Computed values

Li4Mn3Fe(BO3)4 (P1)
functional: r2SCAN+U, with HSE06's ε∞
largest coupling of a longitudinal thickness vibration: 0.9 %
largest longitudinal piezoelectric voltage coefficient: 62.9 mV m/N
largest harvesting figure e31,f²/ε: 4.9 GPa
largest coupling of a shear thickness vibration: 3.3 %

CuErLi₂Br₆ (C2)
functional: r2SCAN+rVV10
largest coupling of a longitudinal thickness vibration: 9.3 %
largest longitudinal piezoelectric strain coefficient: 26.3 pC/N
largest longitudinal piezoelectric stress coefficient: 0.43 C/m²
largest transverse coefficient e31,f of a clamped film: 0.30 C/m²
largest longitudinal piezoelectric voltage coefficient: 331.6 mV m/N
largest harvesting figure e31,f²/ε: 1.3 GPa

Zn₃Mg₂SeS₄ (Cmc2₁)
functional: r2SCAN
largest coupling of a longitudinal thickness vibration: 1.2 %
largest longitudinal piezoelectric strain coefficient: 4.5 pC/N
largest longitudinal piezoelectric stress coefficient: 0.32 C/m²
largest transverse coefficient e31,f of a clamped film: 0.31 C/m²
largest longitudinal piezoelectric voltage coefficient: 60.5 mV m/N
largest harvesting figure e31,f²/ε: 1.3 GPa